Calculated properties

Crystal, Symmetry, System, Functional, Remark, Calculated band gap [eV]
SrYAgSe3, "Cmcm, No. 63", -, rVV10, -, 1.4
PNO2H6, "C2/m, No. 12", -, HSE06+D3(BJ), -, 0.0
WSiO4, "I4_1md, No. 109", on the lattice of RuWO4, HSE12s, doubtful, 1.1
CdAg2I4, I-42m, -, HSE06, -, 2.9
Al4SnO8, "C2/m, No. 12", -, LDA, -, 3.6
MnAu2, "Immm, No. 71", -, PBEsol+SOC, -, 0.0
Zr2O, "P-3m1, No. 164", -, revTPSS, -, 0.0
Cr3WCu4Al4, I4mm, -, HSE06, -, 0.0